Simulation summary

Q: What does r2SCAN+rVV10 with HSE06 band edges give for MgPdF6 (01-12) (R-3) covered by InTaO4 (010) (P2/c)?
A: The valence band offset of InTaO4 with respect to MgPdF6 is 2.71 eV and the conduction band offset of InTaO4 with respect to MgPdF6 is 3.84 eV.

Task: estimate the r2SCAN+rVV10 with HSE06 band edges result for BaTe (100) (Fm-3m) covered by BeS (110) (F-43m).
Answer: valence band offset of BeS with respect to BaTe -1.47 eV and conduction band offset of BeS with respect to BaTe 0.564 eV

Q: What does r2SCAN+rVV10 with HSE06 band edges give for SiGe (110) (F-43m) covered by ZrSe3 (001) (P21/m)?
A: The valence band offset of ZrSe3 with respect to SiGe is -0.419 eV and the conduction band offset of ZrSe3 with respect to SiGe is -0.480 eV.

Q: What does r2SCAN+rVV10 with HSE06 band edges give for CuInSe2 (110) (I-42d) covered by LaInO3 (001) (Pnma), fit 2?
A: The valence band offset of LaInO3 with respect to CuInSe2 is -1.80 eV and the conduction band offset of LaInO3 with respect to CuInSe2 is 1.81 eV.

Task: estimate the r2SCAN+rVV10 with HSE06 band edges result for AlInP2 (112) (P-4m2) [zincblende (110)] covered by Rb2Se (110) (Fm-3m), fit 4.
Answer: valence band offset of Rb2Se with respect to AlInP2 -0.703 eV and conduction band offset of Rb2Se with respect to AlInP2 -0.259 eV

Task: estimate the r2SCAN+rVV10 with HSE06 band edges result for Gd3NbO7 (100) (Cmcm) covered by CsBr (110) (Pm-3m) (remark: 4f levels left out).
Answer: valence band offset of CsBr with respect to Gd3NbO7 0.00733 eV and conduction band offset of CsBr with respect to Gd3NbO7 1.31 eV

Task: estimate the r2SCAN+rVV10 with HSE06 band edges result for TiO2 (100) (P42/mnm) covered by La2Zr2O7 (110) (Fd-3m).
Answer: valence band offset of La2Zr2O7 with respect to TiO2 -0.148 eV and conduction band offset of La2Zr2O7 with respect to TiO2 2.02 eV

Q: What does r2SCAN+rVV10 with HSE06 band edges give for Na2PtO2 (001) (Immm) covered by InSe (0001) (R3m)?
A: The valence band offset of InSe with respect to Na2PtO2 is -0.736 eV and the conduction band offset of InSe with respect to Na2PtO2 is -2.80 eV.

Q: What does r2SCAN+rVV10 with HSE06 band edges give for Cc Cu2GeSe3(010) on Fm-3m NaCl(110)?
A: The valence band offset of Cu2GeSe3 with respect to NaCl is 3.67 eV and the conduction band offset of Cu2GeSe3 with respect to NaCl is -2.54 eV.

Q: What does r2SCAN+rVV10 with HSE06 band edges give for LaSb5O12 (10-14) (R-3m) covered by BaZrO3 (110) (Pm-3m)?
A: The valence band offset of BaZrO3 with respect to LaSb5O12 is 0.626 eV and the conduction band offset of BaZrO3 with respect to LaSb5O12 is 0.601 eV.

Task: estimate the r2SCAN+rVV10 with HSE06 band edges result for La2Sn2O7 (100) (Fd-3m) covered by BaO (100) (Fm-3m).
Answer: valence band offset of BaO with respect to La2Sn2O7 1.02 eV and conduction band offset of BaO with respect to La2Sn2O7 -0.195 eV

Task: estimate the r2SCAN+rVV10 with HSE06 band edges result for P63/mmc InSe(0001) on R-3c Al2O3(0001).
Answer: valence band offset of InSe with respect to Al2O3 1.59 eV and conduction band offset of InSe with respect to Al2O3 -5.48 eV